According to r²SCAN+rVV10, substitutional oxygen on the nitrogen site (O_N) (3-fold site) in ditungsten trinitride (P6_3/mmc) (1 in 24) has a DOS within ~0.4 eV of EF of 0.328 states/eV per atom.

According to DFT (PBEsol), substitutional zirconium on the yttrium site (Zr_Y) in Y2BiO2 (I4/mmm) (1 in 10) has a DOS within ~0.4 eV of EF of 0.135 states/eV per atom.

At the DFT (PBEsol) level, substitutional silicon on the germanium site (Si_Ge) (9-fold site) in Ca5Ge3H (Fmmm) (1 in 12) shows a DOS within ~0.4 eV of EF of 0.483 states/eV per atom.

At the DFT (PBEsol) level, YRh7 (Fm-3m) shows a DOS within ~0.4 eV of EF of 1.014 states/eV per atom.